rocksalt zinc oxide by r2SCAN meta-GGA → formation enthalpy -1.53 eV/atom [lab value: ZnO (wurtzite, P63mc): formation enthalpy -83.17 kcal/mol, or -1.803 eV/atom]
Ti3Si (P42/n), no spin by r2SCAN meta-GGA → formation enthalpy -0.52 eV/atom
Zn2SiO4-III (Pnma) by r2SCANh → formation enthalpy -2.29 eV/atom [lab value: Zn2SiO4 (R-3): formation enthalpy -1644 kJ/mol]
ZnAl2SiN4 (I-42m) by r2SCAN meta-GGA → formation enthalpy -1.29 eV/atom
NaCa26O27 (Fm-3m) by r2SCAN0 → formation enthalpy -3.10 eV/atom
Hf12Sn3OsO32 (C2) by r2SCAN meta-GGA → formation enthalpy -3.21 eV/atom
Cs₃MnCl₅ (I4/mcm) by r2SCAN+U+rVV10 → formation enthalpy -2.10 eV/atom
Ba₁₅FeP₄₈ (P1) by r2SCAN+rVV10 → formation enthalpy -0.76 eV/atom
TiMoS₃ (P2₁/m) by r2SCAN meta-GGA → formation enthalpy -1.24 eV/atom
Ag8Cd16Ga7AsS32 (Cm) by r2SCANh → formation enthalpy -0.71 eV/atom
Cs2SiAs2 (Ibam) by r2SCAN+rVV10 → formation enthalpy -0.62 eV/atom
Bi₃AuSe₂ (I4/mmm), spin polarization neglected by r2SCAN+rVV10 → formation enthalpy -0.17 eV/atom